Calculated properties

| Crystal | System | Method | Remark | log10 of the relative uptake rate on Cu(111) versus SiOCH at 150 °C | log10 of the relative uptake rate on Cu(111) versus SiOCH at 250 °C |
|---|---|---|---|---|---|
| bare Cu(111) versus methylated amorphous SiO2 (a model of SiOCH), with 2.8 Si-CH3 and 1.4 OH per nm² | initial uptake of (cyclopentadienyl)trimethoxohafnium with no inhibitor, precursor at 10 Pa | transition-state theory on rev-vdW-DF2//r2SCAN+rVV10 (no better than guessing on published processes) | this method missed its lab check on sticking probabilities; first steps on ideal surfaces, not a film's selectivity; one patch of a glass that a learned potential made; the slab may have a lower form; this approach missed its lab check on selectivity | -6.8 | -5.5 |